Simulation summary

AsGa$_{2}$InSb$_{2}$ (P3m1, no. 156) (+1% (11-20) biaxial strain, out-of-plane dimension fixed) was studied in DFT (PBE), where its density of states N(E) averaged over approximately E$_{F}$ ± 0.2 eV equals 0.071 states/eV per atom.
Within r2SCAN meta-GGA, AlCu$_{2}$Ni (F-43m, no. 216) is found to have a density of states N(E) averaged over approximately E$_{F}$ ± 0.2 eV of 0.385 states/eV per atom and a Fermi velocity averaged over the Fermi surface of 8.385 10⁵ m/s.
C$_{3}$NTi$_{4}$ (R-3m, no. 166) was studied in DFT (PBE), where its density of states N(E) averaged over approximately E$_{F}$ ± 0.2 eV equals 0.210 states/eV per atom.
Within rev-vdW-DF2, NbWGeSi3 (Amm2) is found to have a density of states N(E) averaged over approximately E$_{F}$ ± 0.2 eV of 0.268 states/eV per atom.
NiPdSi (P-62m, no. 189) was studied in r²SCAN+rVV10, where its density of states N(E) averaged over approximately E$_{F}$ ± 0.2 eV equals 0.234 states/eV per atom.
TaZrSe3Te (P3m1) (on the lattice of TaMoSe3Te) was studied in MS2, where its density of states N(E) averaged over approximately E$_{F}$ ± 0.2 eV equals 0.751 states/eV per atom.
Within rev-vdW-DF2, BaO$_{3}$Ta (Pm-3m, no. 221) ((111) in-plane biaxial strain of +1%) is found to have a density of states N(E) averaged over approximately E$_{F}$ ± 0.2 eV of 0.238 states/eV per atom, an energy difference ΔE with respect to the unstrained lattice of 2.707 meV/atom and an average in-plane stress (tensile positive) of 3.102 GPa.
A two-dimensional crystal of S$_{2}$W was studied in r2SCAN meta-GGA, where its density of states N(E) averaged over approximately E$_{F}$ ± 0.2 eV equals 0.391 states/eV per atom.